DFT results

Sr2Au4Zn3Si in P-4m2, #115
functional: r2SCAN
450 nm reflectance: 69 %
550 nm reflectance: 70 %
633 nm reflectance: 67 %
650 nm reflectance: 67 %

SrCaSiS4 in Ama2, #40
functional: r2SCAN
electron occupation of the 3p subshell per silicon atom: 2.2
electron occupation of the 3p subshell per sulfur atom: 5.0
centroid of the occupied S 3p PDOS (E_VBM = 0): -1.66 eV

RhIrZnGe in F-43m, #216
functional: r2SCAN
atomic volume: 14 Å^3/atom

PbIrBr6 in C2/m
functional: r²SCAN+rVV10
bromine 4p band centre (filled states only, Fermi level at zero): -2.43 eV

Tl2PbTa2O7 in I4/mmm, #139
functional: r2SCAN
distance between the nearest tantalum and oxygen atoms: 1.86 angstrom
distance between the nearest lead and oxygen atoms: 2.79 angstrom
distance between the nearest thallium and oxygen atoms: 2.86 angstrom

Tl6PbBr8 in R-3, #148
functional: r²SCAN shifted to the HSE06 gap + SOC
long-wavelength index of refraction: 2.27
high-frequency dielectric constant ε∞: 5.15
index of refraction at 589 nm: 2.43
Δn(λ → ∞): 0.007
birefringence (λ = 589 nm): 0.016
reciprocal dispersive power: 9.6

BaSrCu2As4 in Amm2, #38
functional: r2SCAN
N(EF): 0.27 per eV per atom

Zn4NiSe5 in P1
functional: r2SCAN
bulk-to-shear modulus ratio: 2.52
longitudinal speed of sound: 4.29 km/s
S-wave velocity VS: 2.19 km/s
average elastic wave velocity vm: 2.45 km/s
Debye characteristic temperature: 259 K
κph,min: 0.61 W/m-K

Li2BaAl2Ge2 in R-3m, #166
functional: r2SCAN
imaginary part of the dielectric constant due to interband transitions at 3 eV: 22
imaginary part of the dielectric constant due to interband transitions at 5 eV: 5.8

cadmium metaarsenate in P-31m, #162
functional: r2SCAN
dE_g/dP: 45.1 meV/GPa
calculated derivative of the band gap with respect to ln V: -6.32 eV
calculated slope of the minimum direct gap vs. ln(V/V0): -8.09 eV
bulk modulus B: 140 GPa

Ag2SbS3 in Imm2, #44
functional: r²SCAN+rVV10
ωp: 2.45 eV
√⟨v_F²⟩: 4.77 ×10⁵ m/s
ρ·λ: 48.4 ×10⁻¹⁶ Ω m²
ωp,min: 0.85 eV
largest principal plasma frequency: 4.01 eV
ρλ product along the best axis: 20.5 ×10⁻¹⁶ Ω m²

Sc5ZrIn3 in P6_3/mcm, #193
functional: r2SCAN
average Bader volume per Sc atom: 14.1 Å3
average Bader volume per Zr atom: 22.8 Å3
average Bader volume per In atom: 37.7 Å3